Simulation summary

Compound, Symmetry, measured, Method, Result
tetragonal Ga₂Sr₃O₆, "I4/mmm, tetragonal", -, DFT (r2SCAN), formation energy -2.65 eV per atom
orthorhombic SnLa₃Si(221) surface, "Cmmm, orthorhombic", -, DFT (r2SCAN), work function 3.11 eV
orthorhombic KNOF₂, "Pnma, orthorhombic", -, DFT (r2SCAN), density 2.27 g/cm³; energy above competing phases -13 meV/atom; cohesive energy 3.51 eV/atom
hexagonal VGe₂(112̄1) surface, "P6₂22, hexagonal", -, DFT (r2SCAN), surface energy 1.22 J/m²
LiY6S8, Fm-3m, -, DFT (r2SCAN), bulk modulus 87 GPa
BaSn3, I4/mmm, -, DFT (r2SCAN), net magnetic moment 0.00 μB per atom
tetragonal BaK₂F₄, "I4₁/amd, tetragonal", -, "diffusion Monte Carlo on cohesion (with LDA's fixed nodes, against r2SCAN)", correction by diffusion Monte Carlo to the cohesive energy -0.06 eV per atom
monoclinic BeZnSi₂N₄, "Pc, monoclinic", -, DFT (r2SCAN), theoretical gap's slope with the logarithm of the volume -8.65 eV; gap's slope with pressure 39.2 meV per GPa; theoretical least direct gap's slope with the logarithm of the volume -7.24 eV
rhombohedral NiPrO₃(011̄2) surface, -, -, DFT (r2SCAN), surface energy 1.77 J/m²
tetragonal LiGeBO₄, "I4̄, tetragonal", -, DFT (r2SCAN), net magnetic moment 0.00 μB per atom
triclinic Mo₂Ag₂O₇, "P1̄, triclinic", -, r2SCAN+U, net magnetic moment 0.00 μB per atom
Rb2SnTe4, P21/c, -, HSEsol, volume 41.6 Å³ per atom
orthorhombic SnTi₂CaO₆, "Pmc2₁, orthorhombic", -, DFT (r2SCAN), formation energy -2.94 eV per atom
rhombohedral Ac₂PbI₂, "R3̄m, rhombohedral", -, r2SCAN+rVV10, formation energy -1.37 eV per atom
monoclinic Ag₃SbSe₂S₂(100) surface, "C2, monoclinic", -, r2SCAN+rVV10, surface energy 0.34 J/m²
orthorhombic SnCaO₃, "Pnma, orthorhombic", "density 5.572 g/cm³ (perovskite type, X-ray cell volume)", DFT (r2SCAN), density 5.55 g/cm³; energy above competing phases -23 meV/atom; cohesive energy 5.25 eV/atom
orthorhombic Al₂MgSiN₄, "Pmn2₁, orthorhombic", -, DFT (r2SCAN), density 3.21 g/cm³; energy above competing phases 4 meV/atom; cohesive energy 5.59 eV/atom
tetragonal ordered ZnTe₀.₅Se₀.₅(100) surface, "P4̄m2, tetragonal", -, DFT (r2SCAN), surface energy 0.34 J/m²
orthorhombic RuYB₂, "Pnma, orthorhombic", -, DFT (r2SCAN), volume 12.4 Å³ per atom
Mg2Cr3O8, P63mc, -, hybrid DFT (HSE06), Young's modulus in HSE06 195 GPa; shear modulus 75 GPa; bulk modulus 160 GPa; longitudinal sound speed 7.95 km/s
tetragonal Fe₂B, -, saturation moment per atom 1.27 μB (CuAl2 type), DFT (r2SCAN), net magnetic moment 1.55 μB per atom
tetragonal ordered CdTe₀.₂S₀.₈, "I4̄, tetragonal", "CdTe0.2S0.8 (alloy): optical gap 2.0 eV (film, direct allowed transition, Tauc plot); CdTe0.2S0.8 (alloy, wurtzite, P63mc): optical gap 2.0 eV (film, direct allowed transition, optical transmission)", hybrid DFT (HSE06), theoretical least direct gap 1.91 eV; theoretical band gap with spin-orbit coupling 1.79 eV
orthorhombic OsLa₂(010) surface, "Pnma, orthorhombic", -, DFT (r2SCAN), surface energy 0.78 J/m²
monoclinic PbBaO₂, "C2/c, monoclinic", -, hybrid DFT (HSE06), theoretical band gap 2.65 eV
orthorhombic ordered MgSe₀.₈S₀.₂(010) surface, "Immm, orthorhombic", -, DFT (r2SCAN), surface energy 0.40 J/m²
tetragonal VMg₄O₅, "I4/m, tetragonal", -, r2SCAN+U+rVV10, volume 9.4 Å³ per atom
orthorhombic TiO(SO₄)·H₂O(102) surface, "P2₁2₁2₁, orthorhombic", -, r2SCAN+rVV10, surface energy 0.60 J/m²
olivine-type MnCaGeO₄, -, -, r2SCAN+U, density 4.08 g/cm³; energy above competing phases -16 meV/atom
orthorhombic GaCoMg(121) surface, "Imma, orthorhombic", -, DFT-PBEsol, surface energy 1.42 J/m²
rocksalt NdSb, -, -, r2SCAN+rVV10, shear modulus 37.6 GPa; Young's modulus 93.7 GPa
CaNi4In6, P-6m2, -, DFT (r2SCAN), net magnetic moment 0.00 μB per atom
orthorhombic NiSeO₃, "Pnma, orthorhombic", -, r2SCAN+U+rVV10, volume 10.9 Å³ per atom